DFT results

Within r2SCAN, the Lu3Al/amorphous Al2O3 interface (remark: a learned potential made the glass) is found to have a work function of the separated electrode of 3.07 eV and a W_sep (unrelaxed) of 4.04 J/m^2.
Within r2SCAN, the Ni3Si/amorphous HfO2 interface (remark: a learned potential made the glass) is found to have a work function of the separated electrode of 4.43 eV and a W_sep (unrelaxed) of 1.71 J/m^2.
PbSc on amorphous Al2O3 was studied in r2SCAN (remark: a learned potential made the glass), where its work function of the separated electrode equals 3.16 eV and its W_sep (unrelaxed) equals 1.86 J/m^2.
TaTc on amorphous ZrO2 was studied in r2SCAN (remark: a learned potential made the glass), where its work function of the separated electrode equals 4.19 eV and its W_sep (unrelaxed) equals 3.28 J/m^2.
Within r2SCAN, the HfPt/amorphous HfO2 interface (remark: a learned potential made the glass) is found to have a work function of the separated electrode of 3.68 eV and a W_sep (unrelaxed) of 3.35 J/m^2.
Within r2SCAN, the CrPt/amorphous ZrO2 interface (remark: a learned potential made the glass) is found to have a work function of the separated electrode of 4.37 eV and a W_sep (unrelaxed) of 2.62 J/m^2.
the IrTi/amorphous HfO2 interface was studied in r2SCAN (remark: a learned potential made the glass), where its work function of the separated electrode equals 3.57 eV and its W_sep (unrelaxed) equals 3.34 J/m^2.
Within r2SCAN, Nb on amorphous Al2O3 (remark: a learned potential made the glass) is found to have a work function of the separated electrode of 3.79 eV and a W_sep (unrelaxed) of 2.51 J/m^2.
Ta3Re on amorphous ZrO2 was studied in r2SCAN (remark: a learned potential made the glass), where its work function of the separated electrode equals 4.02 eV and its W_sep (unrelaxed) equals 3.71 J/m^2.
the Pd3Ta/amorphous HfO2 interface was studied in r2SCAN (remark: a learned potential made the glass), where its work function of the separated electrode equals 4.49 eV and its W_sep (unrelaxed) equals 1.39 J/m^2.
Within r2SCAN, the Al3Ir/amorphous HfO2 interface (remark: a learned potential made the glass) is found to have a work function of the separated electrode of 4.11 eV and a W_sep (unrelaxed) of 2.18 J/m^2.
the InZr/amorphous Al2O3 interface was studied in r2SCAN (remark: a learned potential made the glass), where its work function of the separated electrode equals 3.87 eV and its W_sep (unrelaxed) equals 1.10 J/m^2.
the Lu3Ti/amorphous Al2O3 interface was studied in r2SCAN (remark: a learned potential made the glass), where its work function of the separated electrode equals 2.97 eV and its W_sep (unrelaxed) equals 4.10 J/m^2.
Within r2SCAN, the Ba3Ni/amorphous HfO2 interface (remark: a learned potential made the glass) is found to have a work function of the separated electrode of 2.33 eV.
Within r2SCAN, the LaW/amorphous ZrO2 interface (remark: a learned potential made the glass) is found to have a work function of the separated electrode of 2.71 eV and a W_sep (unrelaxed) of 3.39 J/m^2.
Within r2SCAN, the NbSi/amorphous Al2O3 interface (remark: a learned potential made the glass) is found to have a work function of the separated electrode of 4.12 eV and a W_sep (unrelaxed) of 1.26 J/m^2.
Within r2SCAN, the Ti3Ga/amorphous ZrO2 interface (remark: a learned potential made the glass) is found to have a work function of the separated electrode of 3.58 eV and a W_sep (unrelaxed) of 4.07 J/m^2.
Within r2SCAN, the La3Si/amorphous ZrO2 interface (remark: a learned potential made the glass) is found to have a work function of the separated electrode of 2.72 eV.
Within r2SCAN, the CdRu/amorphous HfO2 interface (remark: a learned potential made the glass) is found to have a work function of the separated electrode of 3.85 eV and a W_sep (unrelaxed) of 0.662 J/m^2.
Within r2SCAN, the Os3Ir/amorphous ZrO2 interface (remark: a learned potential made the glass) is found to have a work function of the separated electrode of 4.96 eV and a W_sep (unrelaxed) of 2.21 J/m^2.
the CoW/amorphous ZrO2 interface was studied in r2SCAN (remark: a learned potential made the glass), where its work function of the separated electrode equals 4.43 eV and its W_sep (unrelaxed) equals 3.03 J/m^2.
the Ni3La/amorphous ZrO2 interface was studied in r2SCAN (remark: a learned potential made the glass), where its work function of the separated electrode equals 2.79 eV and its W_sep (unrelaxed) equals 2.43 J/m^2.
the PtZr/amorphous Al2O3 interface was studied in r2SCAN (remark: a learned potential made the glass), where its work function of the separated electrode equals 3.36 eV and its W_sep (unrelaxed) equals 2.88 J/m^2.
Within r2SCAN, Ta3Os on amorphous Al2O3 (remark: a learned potential made the glass) is found to have a work function of the separated electrode of 3.92 eV and a W_sep (unrelaxed) of 3.05 J/m^2.